Simulation summary

Q: What does r2SCAN on HSE06 geometries give for the Be_B–Be_B pair in h-BN (at the measured lattice, charge -1, spin 1/2, about C2 symmetry, nucleus: B with 3 N at 1.41 to 1.47 Å, 2.86 Å from the atom with the most spin, mean of 2 alike) (remark: in a test radical the isotropic part was over 25% off the all-electron value)?
A: The ¹¹B isotropic HFCC is -4.13 MHz and the ¹¹B anisotropic hyperfine constant b (A∥ = a + 2b) is 0.55 MHz.

Q: What does HSE give for the S_N–B_Al pair in aluminum nitride AlN (charge 0, spin 1/2, about Cs symmetry, nucleus: B with 3 N at 1.60 to 1.61 Å, part of the defect and with the most spin) (remark: this charge is never the stable one; in a test radical the isotropic part was over 25% off the all-electron value)?
A: The ¹¹B isotropic HFCC is 89.5 MHz and the ¹¹B anisotropic hyperfine constant b (A∥ = a + 2b) is 33.3 MHz.